Simulation summary

When Sr3CaGa2 [P4/mmm] is calculated with WC, the energy of formation is -0.3 eV/atom.

We ran PET-MAD-S 1.6 (machine-learned potential) on NaCaBN2 [I-4m2] and found that its energy of formation is -1.1 eV/atom.

We ran PET-OMAD-S (machine-learned potential) on Ba3C4MgN8 [R-3m] and found that its energy of formation is -0.7 eV/atom.

We ran DFT-HSE06 on Zn5AuCu2 [I4/mmm] (remark: doubtful: it includes the strain energy of another functional's geometry) and found that its energy of formation is -0.1 eV/atom.

When Ag2Ti [P6/mmm] is calculated with DFT-HSE06 (remark: doubtful: it includes the strain energy of another functional's geometry), the energy of formation is 0.2 eV/atom.

We ran DFT-r2SCAN on Ca2MgSe3 [P-3m1] and found that its energy of formation is -2.0 eV/atom.

We ran N12 on ScPdSi [P63/mmc] and found that its energy of formation is -1.0 eV/atom.

We ran r2SCAN+SOC on MgY2ScC [P4/mmm] and found that its energy of formation is -0.4 eV/atom.

We ran PET-OMAD-S (machine-learned potential) on AlSc2Zn [P4/mmm] and found that its energy of formation is -0.4 eV/atom.

When TaTiMoS6 [P3m1] is calculated with mBEEF (remark: doubtful: it includes the strain energy of another functional's geometry), the energy of formation is -1.0 eV/atom.

When ordered In0.5Al1.5NAs [P3m1] is calculated with vdW-DF2, the energy of formation is -0.4 eV/atom.

When BiInS2 [C2/m] is calculated with TM, the energy of formation is -0.5 eV/atom.